DFT results

## V2Cr3MoMn6 in I4mm
PBEsol results
heat of formation: -0.1 eV per atom

## HfZrS2Te2 in Cm, #8, sheet, 1 layer
r2SCAN+D3(BJ)-ATM+SOC results
heat of formation: -1.4 eV per atom